{"compound": "CdZn2SeTe2", "space_group": "P3m1", "system": "-0.75% uniaxial strain along [11-20]", "method": "TPSSh", "theoretical energy band gap [eV]": 0.87}
{"compound": "tetragonal Rb2O8IBr", "space_group": "I-4m2", "system": "on the lattice of Cs2O8IBr", "method": "HSE06", "theoretical energy band gap [eV]": 4.71}
{"compound": "CdSn2HgSe4", "space_group": "P2/m", "method": "HSE06", "theoretical energy band gap [eV]": 0.00}
{"compound": "BeAg2SnTe4", "space_group": "C2", "method": "HSE06", "theoretical energy band gap [eV]": 1.10}